First-principles data

The neutral Te vacancy (site 3 of 5) in Ti3Te5 (No. 2) (supercell of 32 atoms) was studied in r²SCAN, where its average DOS within approximately ±0.4 eV of the Fermi level equals 0.775 states/eV per atom.
Within PET-MAD-S 1.6 (machine-learned potential), In6GaN7 (No. 148) is found to have a formation energy per atom of 0.04 eV/atom.